MgCoO3 (magnesium cobalt oxide) (R-3), (0001) face, 4.5 Å thick; r2SCAN+rVV10; maximum local spin moment 0.747 Bohr magnetons
CeSI (Pbca), (001) surface, 3.7 Å film; optPBE-vdW (remark: doubtful: it includes the strain energy of another functional's geometry); surface energy γ 0.58 J/m^2
BaRhO6I (P312), neutral Rh interstitial, 27-atom cell; TM; net magnetic moment of the simulation cell (spin only) 1 Bohr magnetons; maximum local spin moment 0.420 Bohr magnetons
Pd7BiTe2 (palladium bismuth telluride) (I4/mmm); DFT-HSE06; calculated E_g 0.00 eV
Cu6SnO8 (copper tin oxide) (Fm-3m), neutral interstitial Cu (Cu_i), 30-atom supercell, referenced to the pure elements; DFT-PBEsol; formation enthalpy 2.02 eV
ordered Hf1.5Zr0.5CN (R3m); DFT-r2SCAN; calculated E_g 0.00 eV
CsRbOsO4 (cesium rubidium osmium oxide) (I-4), (100) face, 16.6 Å thick; mBEEF; calculated minimum direct energy gap 1.093 eV
intermetallic Mg3Rh2Zn4 (C2/m); DFT-PBEsol; compression modulus 103 GPa